Simulation summary

an O vacancy with added 2 F near the interface of amorphous Al2O3 on monolayer WSe2, 1.7 Å into the amorphous Al2O3 from interface 1; HSE06+D3(BJ) (remark: one site in one model; a lower structure may be missing; not checked against measurements); binding energy (positive if bound) relative to 2 free F atoms (Fermi level at the VBM of monolayer WSe2) 11.03 eV
V_O + 2 F near the amorphous HfO2/amorphous SiO2 interface, model 2, 1.0 angstroms inside the HfO2 (amorphous) from interface 1; HISS (remark: one site in one model; not checked against measurements); total detachment energy of 2 F to free atoms at unchanged charge state 0 12.59 eV; binding energy of 2 F relative to free atoms (positive = bound), with the Fermi level at the conduction band minimum of amorphous HfO2 12.59 eV
N vacancy with added 2 F near the interface of pseudomorphic Al0.25Ga0.75N on GaN(0001), 1.0 Å into the Al0.25Ga0.75N from interface 1, the Ga face, (0001), of GaN against Al0.25Ga0.75N; DFT-HSE06 (remark: one site in one model; not checked against measurements); total detachment energy of 2 F to free atoms at unchanged charge state +1 7.97 eV; binding energy relative to 2 free F atoms (positive if bound), Fermi level at the VBM of GaN 7.03 eV; dissociation energy into 2 free F atoms, Fermi level at midgap of GaN 7.97 eV; binding energy relative to 2 free F atoms (positive if bound), Fermi level at the CBM of GaN 7.88 eV
an O vacancy with added 2 F near the interface of amorphous SiO2 on amorphous InGaZnO4, 6.3 Å into the amorphous InGaZnO4 from interface 2; HISS (remark: one site in one model; an unsure charge correction; a lower structure may be missing; its depth differs with its charge; not checked against measurements); energy required to remove 2 F as free atoms, with EF at the VBM of amorphous InGaZnO4 2.54 eV; binding energy of 2 F relative to free atoms (positive = bound), with the Fermi level at midgap of amorphous InGaZnO4 6.09 eV; binding energy of 2 F relative to free atoms (positive = bound), with the Fermi level at the conduction band minimum of amorphous InGaZnO4 9.64 eV
O vacancy decorated with 2 F atoms in the interfacial region of Al2O3 on GaN(0001), 1.1 Å into amorphous Al2O3 from interface 2 (N face, (000-1), of GaN); HISS (remark: one site in one model; a nearby site is lower; a lower state of another sort isn't counted; a lower structure may be missing; not checked against measurements); binding energy relative to 2 free F atoms (positive if bound), Fermi level at the VBM of GaN 7.30 eV
a regular As-As bond with added 2 F near the interface of Al2O3 on As-terminated In0.5Ga0.5As(001), 1.2 Å into the In0.5Ga0.5As from interface 1, the upper As-terminated (001) face of In0.5Ga0.5As against Al2O3; DFT-r2SCAN (remark: one site in one model; the passivant doesn't stay bonded at the defect; includes a wider rearrangement of the stack; not checked against measurements); total detachment energy of 2 F to free atoms at unchanged charge state +1 9.41 eV
N vacancy decorated with 2 F atoms in the interfacial region of SiO2 on GaN(1-100), depth in GaN = 0.5 Å, relative to interface 1; DFT-r2SCAN (remark: one site in one model; the defect moves or rebonds away from this site; includes a wider rearrangement of the stack; not checked against measurements); binding energy relative to 2 free F atoms (positive if bound), Fermi level at the VBM of GaN 8.08 eV
an O vacancy with added 2 F near the interface of SiO2 on the polar faces of Al0.25Ga0.75N, 1.0 Å into the amorphous SiO2 from interface 1, the metal face, (0001), of Al0.25Ga0.75N against SiO2; DFT-r2SCAN (remark: one site in one model; includes a wider rearrangement of the stack; not checked against measurements); binding energy relative to 2 free F atoms (positive if bound), Fermi level at the VBM of Al0.25Ga0.75N 8.57 eV; dissociation energy into 2 free F atoms, Fermi level at midgap of Al0.25Ga0.75N 11.47 eV
an N vacancy with added 2 F near the interface of Si3N4 on the polar faces of GaN, 1.4 Å into the GaN from interface 1, the Ga face, (0001), of GaN against Si3N4; HISS (remark: one site in one model; a lower state of another sort isn't counted; the defect moves or rebonds away from this site; not checked against measurements); total detachment energy of 2 F to free atoms at unchanged charge state -1 9.12 eV; binding energy relative to 2 free F atoms (positive if bound), Fermi level at the CBM of GaN 9.12 eV